When Ca2KLiMg2Mn2O24P6V2 [P1] is calculated with r2SCAN+U, the formation energy per atom is -2.74 eV per atom.
When AlInS3 [P31c] is calculated with r2SCAN+rVV10, the formation energy per atom is -0.98 eV per atom.
We ran r2SCAN+rVV10 on GeIn4Te4 [I-4] and found that its formation energy per atom is -0.37 eV per atom.
We ran vdW-DF-cx on Ta(SeO3)F3 [P3] and found that its formation energy per atom is -2.28 eV per atom.